DFT results

Task: estimate the PBEsol on r2SCAN geometries result for W-for-Ta substitution in amorphous Ta50Si20N30 (averaged over sites) (remark: not checked against measurements; a learned potential made the glass).
Answer: substitutional defect formation energy (bulk W and bulk Ta reservoirs) 1.05 eV

Q: What does r2SCAN+rVV10 on rev-vdW-DF2 geometries give for an ordered monolayer of the carboxylic acid C12H24O2 (R-COOH → RCOO* + ½ H2, R = undecyl) on bare W(110) surface (surface density 4.72 molecules per nm², 1 in each cell) (remark: this kind of calculation missed its lab check; such changes were mostly too negative)?
A: The Φ_coated − Φ_uncoated is -2.32 eV.

Q: What does r2SCAN+rVV10 give for the reaction O-H* + SiH2I2 → O-SiHI2* + H2 (first ligand exchange) on amorphous SiO2 with 4.1 OH per nm² (1.45 nm² cell) (remark: this method missed its lab check on barriers; a lower path may exist; one patch of a glass that a learned potential made)?
A: The intrinsic activation energy (adsorbed state to transition state) is 1.29 eV, the E_TS relative to the separated reactants is 0.59 eV, the reverse activation energy relative to the adsorbed products is 1.83 eV and the overall barrier height including desorption, max(E_j − E_i) over all states i and later states j is 1.29 eV.

Q: What does DFT (PBEsol) give for the solute element Mn at the (111)-oriented free surface of copper (Cu) [Fm-3m, No. 225] (Mn adatom bound to the {100}-microfaceted (A) step of unreconstructed (557), terrace width 12.4 Å, Mn spacing 7.6 Å along the step)?
A: The local magnetic moment on Mn is 4.1 μ_B.

Task: estimate the DFT (r2SCAN) result for polar orthorhombic (Pca21) Hf0.5Zr0.5O2 ((001) film at +3% biaxial strain, one quasi-random Hf16Zr16O64 cell, uniform polarization reversal with the polar and spacer layers swapping roles) (remark: not checked against measurements).
Answer: ΔE_sw (switching barrier) 2.7 meV per formula unit and P_sp (half the switching charge along c) 37.4 μC/cm2

Task: estimate the LAK on r2SCAN geometries result for an O atom (bonded to 2 In and 1 Ga at 1.88 to 2.07 Å) in non-crystalline In–Ga–Zn oxide with [In]:[Ga]:[Zn] = 10:1:1 (melt-quench model no. 4, without defects) (remark: such values missed their lab check; a learned potential made the glass).
Answer: NQCC C_Q for ¹⁷O 5.85 MHz

Task: estimate the rev-vdW-DF2 result for an interstitial N atom beneath the Pt(111) surface (adsorbate density 4.2 N nm⁻² (2/cell), lowest-energy position of the weakest-bound atom for depths from 2.15 to 4.3 Å, remaining adsorbates on the surface) (remark: this method missed its lab check on pure metals; reference state: metastable, as a structure with two adatoms bonded lies lower).
Answer: E − E(N on surface) 1.11 eV

Task: estimate the DFT (r2SCAN) result for the S-doped asymmetric (10 -6 -4 1)/(8 -6 -2 -9) grain boundary (70°) in hcp Ru (most stable arrangement found, 3.97 solute atoms per nm²) (remark: the solute changed the boundary's structure; a lower structure may exist).
Answer: minimum S–Ru separation 2.22 Å, mean QTAIM charge of the S solute atoms -0.57 e and Voronoi volume averaged over the sulfur impurity atoms 14.0 Å^3

Task: estimate the ωB97M-V//ωB97X-D3(BJ) result for the gas-phase dissociation GeCl3(SMe)⁺ → GeCl3 + SMe⁺ (remark: not checked against measurements).
Answer: dissociation energy D_0 2.83 eV

Q: What does scalar-relativistic LDA give for an isolated pair of neutral Ba and Au atoms (lowest electronic state found, head-on collision, by centre-of-mass energy) (remark: not checked against measurements)?
A: The distance of closest approach r_0 at E = 1000 eV is 0.778 Å and the distance of closest approach r_0 at E = 3000 eV is 0.574 Å.

Task: estimate the HSE06 on r2SCAN geometries result for InGaZnO4 (R3m) with Ce on 25% of the In sites (3.1×10²¹ cm⁻³) (crystal with Ga and Zn in separate layers, periodic array of neutral dopants, at the undoped r2SCAN lattice, no spin-orbit coupling) (remark: not checked against measurements).
Answer: theoretical mean energy of the majority-spin Ce f level in the gap (above the valence band edge) 3.07 eV, theoretical bottom of the majority-spin Ce f level in the gap (above the valence band edge) 3.04 eV, theoretical top of the majority-spin Ce f level in the gap (above the valence band edge) 3.08 eV, filling of the majority-spin Ce f level in the gap 100 % and share on Ce of the majority-spin Ce f level in the gap 99 %

Q: What does r2SCAN+rVV10 give for the reaction Si-N + NH3 → Si-NH2 + H-N of one molecule with one Si-N bond in silicon-rich hydrogenated amorphous silicon nitride (SiN:H) with 13% H (modelled as Si52N56H16) (at one 1.83 Å bond picked for a low product, with the attacked Si bonded to 3 N and 1 Si, and the leaving N to 3 Si at angles of 114° and 125° to the bond) (remark: the glass is a bond-switching model)?
A: The theoretical E_g (Γ point, unreacted cell without the molecule) is 2.65 eV, the theoretical band gap E_g of the simulation cell (Γ point, pre-reactive complex) is 2.56 eV, the theoretical Γ-point band gap of the cell at the transition state is 2.65 eV and the theoretical Γ-point band gap of the product supercell is 2.66 eV.